DFT results

Task: estimate the RPBE result for the (111) surface of NpGa2Si (P4/mmm).
Answer: hydrogen adsorption energy calculated with the RPBE functional -0.09 eV, ΔE_CO* (RPBE) -0.80 eV and RPBE adsorption energy of H relative to that of CO 0.72 eV

Task: estimate the r²SCAN result for Pb5Sn4Te10 (2 0 -3) (C2/m, no. 12).
Answer: surface formation energy 0.27 J/m2

Q: What does r²SCAN give for TbNiSb2 (P4/nmm, no. 129)?
A: The mass density is 8.59 g/cc, the decomposition energy ΔEd (compound minus competing phases) is 61 meV atom⁻¹ and the DOS(EF) is 0.57 per eV per atom.

Task: estimate the PBE result for ScTiCu4 (P4/nmm, no. 129).
Answer: mass density 6.61 g/cc, decomposition energy ΔEd (compound minus competing phases) 64 meV atom⁻¹, cohesive energy (E_coh) 4.05 eV atom⁻¹ and DOS(EF) 0.62 per eV per atom